Computed values

the reaction 2 Pt(s) + SiH4(g) → Pt2Si(s) + 2 H2(g) by rev-vdW-DF2 (remark: not checked against measurements) => electronic reaction energy -2.24 eV, reaction free energy with each gas at 1 bar (200 °C) -2.74 eV, reaction free energy with each gas at 1 bar (300 °C) -2.83 eV, reaction free energy with each gas at 1 bar (400 °C) -2.93 eV
baddeleyite-type hafnium oxide, Si_{Hf}–V_{O} complex, on the O site with 3 Hf neighbours at a mean 2.08 Å, net spin 1 μB at charge -1 and 0 μB at charge -2 by r2SCAN (remark: such energies were too low in their lab check) => vertical photoionization energy (electron release from charge -2) 0.85 eV